Simulation summary

Task: estimate the hybrid DFT (HSE06) result for a (010)-oriented double perovskite MgLa2ZrO6 surface (11.5 Å thick film).
Answer: average nearest-neighbour interatomic distance 2.109 angstrom, film thickness measured between the outermost atomic centers 10.53 angstrom and minimum nearest-neighbour distance 1.956 angstrom

Q: What does DFT (r2SCAN) give for a (100)-oriented tetragonal BaPdGe3 surface [I4mm] (6.8 Å thick film)?
A: The average nearest-neighbour interatomic distance is 2.706 angstrom, the film thickness measured between the outermost atomic centers is 4.748 angstrom and the minimum nearest-neighbour distance is 2.446 angstrom.

Task: estimate the hybrid DFT (HSE06) result for a (11-20)-oriented rhombohedral CaLa2ZrO6 surface [R-3] (11.9 Å thick film).
Answer: average nearest-neighbour interatomic distance 2.151 angstrom, film thickness measured between the outermost atomic centers 10.71 angstrom and minimum nearest-neighbour distance 1.958 angstrom

Task: estimate the rVV10 result for a sheet of Sn2InSbTe5 [Cmc21] (1 layer).
Answer: average nearest-neighbour interatomic distance 2.921 angstrom, out-of-plane distance between the outermost atoms 12.21 angstrom, lattice parameter along the a axis 4.410 angstrom and lattice constant b 11.97 angstrom

Q: What does DFT (r2SCAN) give for the (110) surface of Rb2PdF3Br [Amm2] (9.0 Å film)?
A: The average nearest-neighbour interatomic distance is 2.234 angstrom, the film thickness measured between the outermost atomic centers is 8.530 angstrom and the minimum nearest-neighbour distance is 1.962 angstrom.

Q: What does DFT (PBEsol) give for a (110)-oriented monoclinic Au3In2Bi2 surface [C2/m] (4.1 Å thick film)?
A: The average nearest-neighbour interatomic distance is 2.758 angstrom, the film thickness measured between the outermost atomic centers is 4.050 angstrom and the minimum nearest-neighbour distance is 2.672 angstrom.

Task: estimate the rVV10 result for a freestanding sheet of monoclinic Sn2ZrF8 [C2/m] (2-layer slab).
Answer: average nearest-neighbour interatomic distance 2.079 angstrom, out-of-plane distance between the outermost atoms 8.001 angstrom and mean interlayer spacing ⟨d⟩ 4.960 angstrom

Task: estimate the hybrid DFT (HSE06) result for a (101)-oriented tetragonal Cd2GeSe4 surface [I-42m] (5.2 Å thick film).
Answer: average nearest-neighbour interatomic distance 2.410 angstrom, film thickness measured between the outermost atomic centers 3.805 angstrom and minimum nearest-neighbour distance 2.323 angstrom

Q: What does HSE06+D3 give for a freestanding sheet of orthorhombic ordered In0.5Ga0.5Se [Pmma] (number of layers: 1)?
A: The average nearest-neighbour interatomic distance is 2.513 angstrom, the out-of-plane distance between the outermost atoms is 5.256 angstrom, the lattice parameter along the a axis is 3.889 angstrom and the lattice constant b is 6.771 angstrom.

Task: estimate the DFT (r2SCAN) result for a (110)-oriented NaCl-type GaTe surface (6.1 Å thick film).
Answer: average nearest-neighbour interatomic distance 2.863 angstrom, film thickness measured between the outermost atomic centers 4.048 angstrom and minimum nearest-neighbour distance 2.830 angstrom

Q: What does hybrid DFT (HSE06) give for a (100)-oriented orthorhombic Ba2MgP2 surface [Cmc21] (4.4 Å thick film)?
A: The average nearest-neighbour interatomic distance is 2.709 angstrom, the film thickness measured between the outermost atomic centers is 6.331 angstrom and the minimum nearest-neighbour distance is 2.483 angstrom.

Task: estimate the DFT (r2SCAN) result for a (110)-oriented tetragonal MgNbPt2 surface [P4/mmm] (8.1 Å thick film).
Answer: average nearest-neighbour interatomic distance 2.760 angstrom, film thickness measured between the outermost atomic centers 6.852 angstrom and minimum nearest-neighbour distance 2.734 angstrom

Q: What does hybrid DFT (HSE06) give for a (11-20)-oriented rhombohedral Pb3SnO6 surface [R-3] (8.9 Å thick film)?
A: The average nearest-neighbour interatomic distance is 2.082 angstrom, the film thickness measured between the outermost atomic centers is 8.126 angstrom and the minimum nearest-neighbour distance is 1.958 angstrom.

Q: What does DFT (r2SCAN) give for a (001)-oriented monoclinic CsC2N5 surface [C2/c] (12.0 Å thick film)?
A: The average nearest-neighbour interatomic distance is 1.526 angstrom, the film thickness measured between the outermost atomic centers is 9.362 angstrom and the minimum nearest-neighbour distance is 1.156 angstrom.

Q: What does DFT (r2SCAN) give for a (010)-oriented orthorhombic BaSr2FeO5 surface [Immm] (5.8 Å thick film)?
A: The average nearest-neighbour interatomic distance is 2.143 angstrom, the film thickness measured between the outermost atomic centers is 5.727 angstrom and the minimum nearest-neighbour distance is 1.737 angstrom.

Task: estimate the DFT (r2SCAN) result for the (11-20) surface of LaScNi2Si2 [P-3m1] (4.1 Å film).
Answer: average nearest-neighbour interatomic distance 2.435 angstrom, film thickness measured between the outermost atomic centers 2.574 angstrom and minimum nearest-neighbour distance 2.300 angstrom